First-principles data

1. Ag8In [#139]: r²SCAN resistivity times mean free path along worst axis 10.8 ×10⁻¹⁶ Ω m²
2. CaGdO2 [#166]: r²SCAN resistivity times mean free path along worst axis 39.1 ×10⁻¹⁶ Ω m²
3. Sr2Pt3CuGa4 [#115]: r²SCAN resistivity times mean free path along worst axis 30.0 ×10⁻¹⁶ Ω m²
4. Ni4PdN [#15]: r²SCAN resistivity times mean free path along worst axis 22.3 ×10⁻¹⁶ Ω m²
5. Sr2CaLaPt [#123]: r²SCAN resistivity times mean free path along worst axis 39.6 ×10⁻¹⁶ Ω m²
6. YAgBi2 [#129]: r2SCAN+rVV10 resistivity times mean free path along worst axis 39.7 ×10⁻¹⁶ Ω m²
7. Zr2VNi9 [P4/mmm]: r²SCAN resistivity times mean free path along worst axis 60.0 ×10⁻¹⁶ Ω m², spin polarisation of current -2 %
8. LaCu2GaAl [#129]: r²SCAN resistivity times mean free path along worst axis 16.3 ×10⁻¹⁶ Ω m²
9. Ca3Bi4 [#63]: r2SCAN+rVV10 resistivity times mean free path along worst axis 79.0 ×10⁻¹⁶ Ω m²
10. IrPd3Al4 [#123]: r²SCAN resistivity times mean free path along worst axis 11.2 ×10⁻¹⁶ Ω m²
11. Pd2Pt2Cu3 [C2/m]: r²SCAN resistivity times mean free path along worst axis 13.9 ×10⁻¹⁶ Ω m²
12. Y2C2F [#15]: r²SCAN resistivity times mean free path along worst axis 174 ×10⁻¹⁶ Ω m²
13. Nb10Si7 [P-31m]: r²SCAN resistivity times mean free path along worst axis 23.2 ×10⁻¹⁶ Ω m²
14. Rb4K3F8 [#12]: r²SCAN resistivity times mean free path along worst axis 121 ×10⁻¹⁶ Ω m², spin polarisation of current -98 %
15. MoRh6Ga [#123]: r²SCAN resistivity times mean free path along worst axis 16.2 ×10⁻¹⁶ Ω m²
16. MnPd9Al2 [#123]: r²SCAN resistivity times mean free path along worst axis 13.1 ×10⁻¹⁶ Ω m², spin polarisation of current -3 %